Computed values

At the DFT-PBEsol level, ZnAlAsTe (R3m) (remark: without LO-TO splitting) shows a highest zone-center phonon frequency of 336 cm⁻¹.
At the DFT-r2SCAN level, CsGeH3 (R3m) shows an elastic Debye temperature of 123.9 K.
According to DFT-HSE06, Mg2CdHgZn2Te6 (P2) has a highest zone-centre vibration of the computed cell of 266.1 cm⁻¹ and an energy of mixing from MgCdZnTe3 and MgHgZnTe3 in the P2 structure of 0.014 meV/atom.
At the PET-OMAD-S (machine-learned potential) level, Zn4SSe2Te (I-42m) (-2% uniaxial strain along [001]) shows a volume of 22.7 Å³ per atom.
According to PET-MAD-S 1.6 (machine-learned potential), MgHg3Te4 (P-43m) has a formation energy of -0.42 eV per atom.
According to AM05, Na2SnO3 (C2/c) has a computed band gap of 2.13 eV.
At the DFT-PBEsol level, LaPdCuZn (R3m) (-3.6% biaxial strain in the (11-20) plane) shows a density of states within about 0.2 eV of the Fermi level of 0.554 states/eV per atom, a mean Fermi velocity of 4.972 10⁵ m/s and a mean in-plane stress, positive in tension of -5.340 GPa.
At the SG4 level, Zr2In (I4/mmm) shows a formation energy of -0.27 eV per atom.
At the DFT-PBEsol level, HfGeO4 (I4_1/amd) shows an elastic constant C13 of 143.2 GPa, an elastic constant C33 of 457.2 GPa, an elastic constant C44 of 90.34 GPa, a Poisson's ratio (Hill average) of 0.315, a longitudinal speed of sound in a polycrystal of 6.646 km/s and a transverse speed of sound in a polycrystal of 3.453 km/s.
According to WC, AlSiP (P3m1) (-4.5% uniaxial strain along [0001]) has a computed band gap of 0.56 eV.
At the DFT-r2SCAN level, ScInSSe (R3m) (remark: doubtful: it includes the strain energy of another functional's geometry) shows a formation energy of -1.43 eV per atom.
At the DFT-PBEsol level, Mo2VC2 (R-3m) shows a resistivity times mean free path, ρλ (in the basal plane) of 7.699 10⁻¹⁶ Ω m², a resistivity times mean free path, ρλ (along c) of 15.07 10⁻¹⁶ Ω m², a Poisson's ratio (Hill average) of 0.298, a longitudinal speed of sound in a polycrystal of 7.704 km/s, a transverse speed of sound in a polycrystal of 4.129 km/s and an elastic Debye temperature of 620.7 K.